{"compound": "a-In–Ga–Zn–O with cation ratio In:Ga:Zn = 4:1:1", "system": "O atom (bonded to 2 In, 1 Ga and 1 Zn; 2.55 Å from the defect) at an O vacancy holding one H (charge -1; as H on metal; the missing O was bonded to 1 In and 2 Ga; nearest metals Ga at 1.6 Å, In at 1.7 Å, Ga at 2.1 Å, In at 3.5 Å and In at 3.6 Å)", "method": "HSE06 on r2SCAN geometries", "remark": "such values missed their lab check; a learned potential made the glass; it may ionize in a larger cell; metals trap two of the electrons, and in HSE06 such forms are almost never as stable as charge +1", "quadrupole coupling C_Q of ¹⁷O [MHz]": 1.97}
{"compound": "chlorine interstitial (Cl_i) in amorphous In-Zn oxide with In:Zn = 5:1", "system": "site average", "method": "r²SCAN", "remark": "a learned potential made the glass; not checked against measurements; a lower hop is often missed; one hop doesn't show how mobile it is", "lowest single-hop barrier (charge -1, Cl moves to another place) [eV]": 1.29}
{"compound": "Al(CH3CH(CH2)CH3)3 adsorbed on Al-terminated RuAl(100) precovered with 1.9 (EtCp) per nm²", "system": "periodic surface cell of 1.61 square nanometres", "method": "optB88-vdW//rev-vdW-DF2", "remark": "the same calculation in rev-vdW-DF2 missed its lab check on clean surfaces; the layer rearranges into a lower form than its reference; it binds differently on the clean surface", "change in adsorption energy from the clean surface (positive if weaker) [eV]": 0.50}
{"compound": "Mo substituting for Al at the (112)[1-10] symmetric tilt grain boundary in θ-CuAl2", "system": "one solute atom per 0.83 nm²", "method": "RPBE", "remark": "not checked against measurements; the fracture surfaces are metastable", "Rice-Wang change in the work of separation per solute atom (negative if embrittling) (solute left where the cleavage finds it) [eV]": 1.30}
{"compound": "amorphous In-Zn oxide (In:Zn = 1:5)", "system": "O atom (bonded to 4 Zn; 3.00 Å from the defect) at an O vacancy holding two H (charge +2; as one H on metal and a hydroxyl; the missing O was bonded to 4 Zn; nearest metals Zn at 1.9 Å, Zn at 2.0 Å, Zn at 2.2 Å, Zn at 2.4 Å and Zn at 2.7 Å)", "method": "r²SCAN", "remark": "not checked against measurements; a learned potential made the glass; without the cell's charged background, about 0.2 eV higher per unit of positive charge; with the core hole its sign may differ", "initial-state O 1s binding-energy shift (relative to its element's mean in the defect-free film) [eV]": 0.22, "initial-state O 1s binding-energy shift (relative to the same atom without the defect) [eV]": 0.23}
{"compound": "CH3CHI* → CH2CHI* + H* on Cu(111)", "method": "rev-vdW-DF2", "remark": "not checked against measurements", "reaction energy (each species adsorbed separately) [eV]": 0.65}
{"compound": "BiSbTe3", "space_group": "P2/m", "system": "point defect F_Te, ordered alloy, 1e site, 2 Sb + 4 Bi neighbours at a mean 3.23 Å", "method": "r2SCAN+rVV10 with HSE06 band edges", "remark": "this method missed its lab check", "highest stable charge [e]": 1, "lowest stable charge [e]": -1}
{"compound": "zircon (ZrSiO4)", "system": "La_Zr–V_O center, charge +2, spin 1/2, about C1 symmetry, nucleus: Zr with 8 O at 2.05 to 2.31 Å, 2.12 Å from the atom with the most spin", "method": "PBEsol on HSE06 geometries", "remark": "the defect's images may have set the spin's place; the isotropic part is numerically unsure by about 3 MHz; the isotropic part lacks core polarization", "isotropic ⁹¹Zr hyperfine coupling a [MHz]": 7.69}
{"compound": "otherwise H-terminated AlN(000-1)", "system": "reaction C2H5* → C2H5(g) (desorption of a radical) at a surface N atom, three-quarters of the surface atoms H-terminated, an adjacent N among them, A = 1.00 nm² per cell", "method": "r2SCAN+rVV10", "length of the N-C bond before it breaks [Å]": 1.50}
{"compound": "bixbyite In2O3", "system": "Hf_In–N_O center, ground-state configuration in each charge state", "method": "DD-r2SCAN", "remark": "the pair may not be bound; not checked against measurements", "lowest principal value of the elastic dipole (positive if it expands the crystal) (charge +2, Fermi level at the valence band top) [eV]": -0.3, "middle principal value of the elastic dipole (positive if it expands the crystal) (charge +2, Fermi level at the valence band top) [eV]": 4.5, "highest principal value of the elastic dipole (positive if it expands the crystal) (charge +2, Fermi level at the valence band top) [eV]": 8.8}
{"compound": "Pca2₁ HfO2 with 12.5% Y on cation sites, compensated by vacancies on 3.12% of O sites", "system": "lattice-matched to the polar phase's (111) plane under 0% biaxial strain, own minimum-energy orientation, cation disorder from a single Hf28Y4O62 SQS", "method": "LDA", "remark": "not checked against measurements", "shortest edge of the pseudocubic cell [Å]": 5.023, "middle edge of the pseudocubic cell [Å]": 5.069, "longest edge of the pseudocubic cell [Å]": 5.181}
{"compound": "periclase (MgO)", "system": "Al_Mg–B_Mg center, charge +2, atom: B with 3 O at 1.41 Å and 3 Mg at 2.44 to 2.45 Å, part of the defect", "method": "r2SCAN ΔSCF", "remark": "such values missed their lab check, which had only other elements", "core-level B 1s binding-energy shift (relative to B on Mg's site at charge +1) [eV]": 0.27, "initial-state part of the B 1s shift (relative to B on Mg's site at charge +1) [eV]": 0.25, "final-state (screening) part of the B 1s shift (relative to B on Mg's site at charge +1) [eV]": 0.02}